HSE06 predicts that Ti on Si's site in 4H-SiC [P63mc] (in its lowest form at each charge) (remark: not checked against measurements) has a lowest diagonal component of the elastic dipole tensor in its principal axes, for charge state -1 and a Fermi level at the valence band edge (positive if it swells the crystal) of 9.4 eV, an elastic dipole tensor, middle principal component, q = -1, E_F at VBM, positive if the defect expands the lattice of 9.9 eV and a maximum principal elastic dipole, charge -1, E_F − E_VBM = 0 (positive for expansion) of 13.3 eV.
DD-r²SCAN gives the Hᵢ-Vac_O complex in ordered Hf₀.₅Zr₀.₅O₂ [Pc] (ordered alloy, ground-state structure in each charge state) (remark: not checked against measurements) a lowest diagonal component of the elastic dipole tensor in its principal axes, for charge state -1 and a Fermi level at the valence band edge (positive if it swells the crystal) of -3.2 eV, an elastic dipole tensor, middle principal component, q = -1, E_F at VBM, positive if the defect expands the lattice of -1.1 eV and a maximum principal elastic dipole, charge -1, E_F − E_VBM = 0 (positive for expansion) of 8.8 eV.
r2SCAN gives As on Hf's site in monoclinic HfO2 [P21/c] (in its lowest form at each charge) (remark: not checked against measurements) a lowest diagonal component of the elastic dipole tensor in its principal axes, for charge state +1 and a Fermi level at the valence band edge (positive if it swells the crystal) of -18.0 eV, an elastic dipole tensor, middle principal component, q = +1, E_F at VBM, positive if the defect expands the lattice of -5.0 eV and a maximum principal elastic dipole, charge +1, E_F − E_VBM = 0 (positive for expansion) of 4.1 eV.
r2SCAN gives Au on In's site in bixbyite In2O3 [Ia-3] (in its lowest form at each charge) (remark: not checked against measurements) a lowest diagonal component of the elastic dipole tensor in its principal axes, for charge state +2 and a Fermi level at the valence band edge (positive if it swells the crystal) of -2.3 eV, an elastic dipole tensor, middle principal component, q = +2, E_F at VBM, positive if the defect expands the lattice of -2.3 eV and a maximum principal elastic dipole, charge +2, E_F − E_VBM = 0 (positive for expansion) of 0.1 eV.